Zr4Rh12P in #229 by r²SCAN → wavelength of the reflectance dip 730 nm, reflectivity at the bottom of the spectral dip 48 %
ordered Cu3In0.5Ga0.5 in #25 by r²SCAN → wavelength of the reflectance dip 480 nm, reflectivity at the bottom of the spectral dip 33 %
CaPtGeSi in #63 by r²SCAN → wavelength of the reflectance dip 560 nm, reflectivity at the bottom of the spectral dip 36 %
Ca7Sn3N2 in Cmmm by r²SCAN → wavelength of the reflectance dip 690 nm, reflectivity at the bottom of the spectral dip 34 %
TiPtCu2Zn in #11 by r²SCAN → wavelength of the reflectance dip 480 nm, reflectivity at the bottom of the spectral dip 50 %
ScAgIn2 in P4/mmm by r²SCAN → wavelength of the reflectance dip 400 nm, reflectivity at the bottom of the spectral dip 48 %
YCu2 in Imma by r²SCAN → wavelength of the reflectance dip 470 nm, reflectivity at the bottom of the spectral dip 45 %
Hf2ZrIn in #139 by r²SCAN → wavelength of the reflectance dip 410 nm, reflectivity at the bottom of the spectral dip 46 %
ScPdZn in I4mm by r²SCAN → wavelength of the reflectance dip 400 nm, reflectivity at the bottom of the spectral dip 38 %
Ba2Pd4GaSb3 in #115 by r²SCAN → wavelength of the reflectance dip 460 nm, reflectivity at the bottom of the spectral dip 24 %
MgIrIn2 in #63 by r²SCAN → wavelength of the reflectance dip 440 nm, reflectivity at the bottom of the spectral dip 45 %
MnIrPd6 in #225 by r²SCAN → wavelength of the reflectance dip 420 nm, reflectivity at the bottom of the spectral dip 57 %